First-principles data

## single gas-phase pair of neutral F and Tc atoms, lowest state found, referenced to the free atoms
scalar-relativistic Hartree-Fock results
remark: not checked against measurements
interaction potential at an internuclear distance of 0.2 Å: 7374.2 eV
interaction potential at an internuclear distance of 0.25 Å: 4596.2 eV
interaction potential at an internuclear distance of 0.3 Å: 2993.4 eV
interaction potential at an internuclear distance of 0.35 Å: 2036.6 eV
interaction potential at an internuclear distance of 0.4 Å: 1442.7 eV
interaction potential at an internuclear distance of 0.45 Å: 1054.7 eV